Computed values

## free-standing (111) slab of polar orthorhombic (Pca21) ZrO<sub>2</sub> with 5 cation layers, P ∥ c, OH⁻(ads) on the P+ face and H⁺(ads) on the P− face, 1 of each per 46 Å² cell
LDA on r2SCAN+rVV10 geometries results
remark: not checked against measurements
specific surface energy (mean of both faces, relative to the crystal and free H2O at 0 K): 1.1 J m-2
energy with respect to the bulk monoclinic (P21/c) phase and isolated H<sub>2</sub>O at 0 K: 353.4 meV per cation
parent bulk phase energy with the monoclinic (P21/c) bulk set to zero: 40.1 meV per cation
formation energy per pair of surface charges from the clean film and H<sub>2</sub>O (negative when energetically favoured): -2.495 eV

## a free-standing (010) film of 6 cation layers cut from monoclinic (P21/c) HfO2, with 2 HCl taken up on each face per 26 Å² cell
LDA on r2SCAN+rVV10 geometries results
remark: not checked against measurements
specific surface energy (mean of both faces, relative to the crystal and free HCl at 0 K): -0.4 J m-2
energy with respect to the bulk monoclinic (P21/c) phase and isolated HCl at 0 K: -121.2 meV per cation
average adsorption energy E<sub>ads</sub> per HCl molecule, referenced to the clean slab (negative if favourable): -1.788 eV

## unsupported (-111) nanosheet comprising 5 cationic layers of m-Hf<sub>0.5</sub>Zr<sub>0.5</sub>O<sub>2</sub> (P21/c), alternating Hf/Zr layers, coverage of 1 HCl per 44 Å² surface cell on each side
r2SCAN on r2SCAN+rVV10 geometries results
remark: not checked against measurements
specific surface energy (mean of both faces, relative to the crystal and free HCl at 0 K): 0.5 J m-2
energy with respect to the bulk monoclinic (P21/c) phase and isolated HCl at 0 K: 131.8 meV per cation
average adsorption energy E<sub>ads</sub> per HCl molecule, referenced to the clean slab (negative if favourable): -1.965 eV